Simulation summary

Crystal; Space group; Case; Method; Remark; Energy relative to the Amm2 order [meV/atom]
Zr₂SrBaO₆; No. 123; -; PBE; doubtful: it includes the strain energy of another functional's geometry; 2.004
WNb₂CN₂; No. 46; -; r2SCAN; doubtful: it includes the strain energy of another functional's geometry; 5.519
AlIn₃P₂N₂; No. 46; -; LDA; doubtful: it includes the strain energy of another functional's geometry; -31.10
Ti₂SrBaO₆; No. 225; -; PBE; doubtful: it includes the strain energy of another functional's geometry; 9.420
ZrHfS₃O; No. 6; -; PW91; doubtful: it includes the strain energy of another functional's geometry; -10.52
Ti₂LaKO₆; No. 123; -; HSE06; doubtful: it includes the strain energy of another functional's geometry; 21.57
WZrO₅; No. 5; C2 configuration; PBE; -; -63.56
ordered AlP₀.₇₅As₀.₂₅; No. 6; -; GFN1-xTB (tight binding); -; 0.640
ordered In₀.₇₅Ga₀.₂₅P; No. 38; C2 configuration; MACE-MPA-0 (machine-learned potential); -; -0.001
Ni₅PtFeMn; No. 74; -; PBE; doubtful: it includes the strain energy of another functional's geometry; -0.924
ScInN2; P4/mmm; -; PBEsol; -; 18.16
Hf3ZrO8; C2/c; -; PBEsol; -; -0.134